First-principles data

1. LaZr [Pm-3m]: DFT (PBEsol) enthalpy of formation 0.3 eV atom⁻¹